Calculated properties

monoclinic In2TiCl6 [C2/m] by r²SCAN+rVV10 => ΔEf -1.52 eV per atom
orthorhombic Sc8In2AlGa [Imm2] by HSE => ΔEf -0.45 eV per atom
trigonal TaWMo2C4 [P3m1] by AM05 (remark: doubtful: it includes the strain energy of another functional's geometry) => ΔEf -0.21 eV per atom
orthorhombic La2PtGe3 [Imm2] by r²SCAN => ΔEf -1.03 eV per atom